Computed values

- InGa2AlSb3As (space group Cm): GGA-PBE ω_max(Γ) of the simulation cell 313.3 cm⁻¹, mixing energy relative to InGa2AlSb4 and InGa2AlAs4 in the Cm structure 33.19 meV atom⁻¹
- BaSrPb2O6 (space group Imm2, No. 44): GGA-PBEsol ω_max(Γ) of the simulation cell 593.0 cm⁻¹
- alpha-KHF2 (space group I4/mcm): GGA-PBEsol ω_max(Γ) of the simulation cell 1641 cm⁻¹
- Cd2ZnS3 (space group C2): r²SCAN ω_max(Γ) of the simulation cell 310.1 cm⁻¹
- LiAgGa2Te4 (space group I-4, No. 82): PBE+D3 ω_max(Γ) of the simulation cell 334.7 cm⁻¹
- In4Sb3As (space group P-43m, No. 215): r²SCAN (remark: doubtful) ω_max(Γ) of the simulation cell 189.0 cm⁻¹
- Ba2SrTiMoO8 (space group R3m): PET-MAD-S 1.6 (machine-learned potential) ω_max(Γ) of the simulation cell 934.7 cm⁻¹
- Mg2Sn3Ge3O8 (space group Pm, No. 6): SevenNet-l3i5 (machine-learned potential) ω_max(Γ) of the simulation cell 564.0 cm⁻¹
- chalcopyrite LiGaTe2 (space group I-42d): PET-MAD-S 1.6+D3(BJ) (machine-learned potential) ω_max(Γ) of the simulation cell 341.3 cm⁻¹
- Al3GaTe4 (space group I-42m): r²SCAN ω_max(Γ) of the simulation cell 315.7 cm⁻¹
- Cd3F2Br3Cl (space group Fmm2, No. 42): PET-MAD-S 1.6 (machine-learned potential) ω_max(Γ) of the simulation cell 513.3 cm⁻¹, mixing energy relative to Cd3F2Br4 and Cd3F2Cl4 in the I4/mmm structure -0.091 meV atom⁻¹
- MoWO6 (space group P4mm, No. 99): SevenNet-0 (machine-learned potential) ω_max(Γ) of the simulation cell 923.5 cm⁻¹